DFT results

Sc2ZrNiCu2Al2Ga (Amm2, #38) / r²SCAN / average distance d_avg from Ga to the 12 nearest atoms: 2.840 Å
Sr2Pd3AlSi4 (P-4m2, #115), point defect Al_i[0], 30 atoms/cell / HSEsol / DOS within ~0.4 eV of EF: 0.273 states/eV per atom